- scandium monotelluride [P6<sub>3</sub>/mmc], Y-for-Sc substitution, with 25% yttrium: MS2 density of states within about 0.4 eV of the Fermi energy 0.559 states/eV per atom